Computed values

We ran LDA on a neutral Ta-site vacancy (VTa) in Ta₂HfC₃ (P-3m1, no. 164) (24 atoms per supercell, pure elements as reference) (remark: doubtful: it includes the strain energy of another functional's geometry) and found that its E_form is 6.22 eV.
When a neutral Sb-on-Ru antisite in marcasite-type RuSb2 (Pnnm) (under -2.4% of biaxial strain in the (001) plane, 24-atom cell, Sb-rich) is calculated with rSCAN (remark: doubtful: it includes the strain energy of another functional's geometry), the E_form is 2.82 eV.
When a neutral Na-on-Cu antisite (NaCu) in Cu₂Na₂TeO₆ (C2/m, no. 12) (33 atoms per supercell, pure elements as reference) is calculated with r²SCAN (remark: doubtful: it includes the strain energy of another functional's geometry), the E_form is -1.20 eV.
We ran PET-OMAD-S (machine-learned potential) on a neutral Ag-site vacancy (VAg) in CdAg₃ (P6₃/mmc, no. 194) (24-atom supercell, Ag-rich conditions) and found that its E_form is 0.81 eV.
We ran PBE on the neutral N self-interstitial (Nᵢ) in zinc-blende yttrium mononitride (32-atom supercell, Y-rich conditions) and found that its E_form is 4.80 eV.
We ran SCAN on a neutral In vacancy (site 2 of 4) in In4AlAs5 (Cm) (30-atom cell, from the pure elements) (remark: doubtful: it includes the strain energy of another functional's geometry) and found that its E_form is 3.54 eV.
We ran r²SCAN+D4 on a neutral Zn-on-Mg antisite (ZnMg) in Zn₂MgO₃ (Cmc2₁, no. 36) (24 atoms per supercell, pure elements as reference) (remark: doubtful: it includes the strain energy of another functional's geometry) and found that its E_form is 2.60 eV.
When a neutral Nb-site vacancy (VNb) (site 3 of 3) in Nb₂TaC₃ (P2/m, no. 10) (24 atoms per supercell, pure elements as reference) is calculated with r²SCAN, the E_form is 4.56 eV.
When a neutral Ge-on-Si antisite (GeSi) (site 2 of 2) in GeSi₅N₈ (I-4, no. 82) (28 atoms per supercell, pure elements as reference) is calculated with MACE-MPA-0 (machine-learned potential), the E_form is 2.52 eV.
We ran PET-OMat-S (machine-learned potential) on a neutral Ga-on-As antisite (GaAs) (site 3 of 3) in Al₂Ga₂PAs₃ (P1, no. 1) (32 atoms per supercell, pure elements as reference) and found that its E_form is 2.72 eV.
When a neutral Li interstitial in CuZnO2 (P3m1) (36-atom cell, from the pure elements) is calculated with SevenNet-0 (machine-learned potential), the E_form is -1.94 eV.
When a neutral H interstitial in Mg6CdZnO8 (P2/m) (32-atom cell, from the pure elements) is calculated with MACE-MPA-0+D3(BJ) (machine-learned potential), the E_form is 1.57 eV.